Calculated properties

P21/c monoclinic phase of ZrO2 with La dopants at 6.25% of cation sites and charge-neutralizing O vacancies at 1.56% of sites, εxx = εyy = 0% referred to the polar phase's (111) plane, this phase's own lowest-energy orientation, one SQS realization, Zr30La2O63 by HSE06 on r2SCAN+rVV10 geometries (remark: not checked against measurements; the monoclinic phase is strongly distorted) -> highest occupied state relative to that of the polar Pca2_1 film (anion alignment) -0.07 eV, conduction band edge relative to that of the polar Pca21 film, with levels aligned at the anions -0.08 eV